First-principles data

- bare cubic TaN(100), distorted, surface Ta atom (bonded to 5 N, and to C of the adsorbate; 0.5 Å below the adsorbate-free surface's top heavy atom) beside reacted acetylacetone (enol) (split into C5H7O (on Ta) and OH (on Ta)), coverage 0.65 per nm²: RPBE ΔSCF on r2SCAN+rVV10 geometries (remark: its lab check passed, but had no case like this; the thin slab distorts; the surface is metastable, as it has a lower form; the slab is probably too thin, so it may be 0.4 eV off; its calibration, in a metal, may not carry over; other products may be lower) core-level Ta 4f7/2 binding energy (from the Fermi level, calibrated to one measured line) 23.38 eV
- clean Ta(110) surface, surface Ta atom (bonded to H and 10 Ta, and to O of the adsorbate; level with the adsorbate-free surface's top heavy atom) beside reacted H2O (split into OH (on Ta) and H (on Ta)), surface concentration Γ = 0.81 nm⁻²: r2SCAN ΔSCF on r2SCAN+rVV10 geometries (remark: other products may be lower) core-level Ta 4f7/2 binding energy (from the Fermi level, calibrated to one measured line) 22.24 eV, core-level Ta 4f7/2 binding-energy shift (relative to the substrate's own line) 0.67 eV, initial-state part of the Ta 4f7/2 shift (relative to the substrate's own line) 0.75 eV, final-state (screening) part of the Ta 4f7/2 shift (relative to the substrate's own line) -0.08 eV
- dehydrated a-SiO2 (strained, exposed Si sites, 1.4 free OH nm⁻²), Ta atom (in C8H24N4Ta; bonded to 4 N, and to O of the surface) of reacted Ta(NMe2)5 (split into C8H24N4Ta (on O) and C2H6N (on Si)), surface concentration Γ = 0.69 nm⁻²: PBEsol ΔSCF on r2SCAN+rVV10 geometries (remark: its lab check passed, but had no case like this; one small patch, and a learned potential made the glass; the surface is metastable, as it has a lower form; its calibration, in a metal, may not carry over; other products may be lower; less sure for a transition metal in a compound) core-level Ta 4f7/2 binding energy (from the vacuum level of the adsorbate-free surface, calibrated to one measured line) 29.69 eV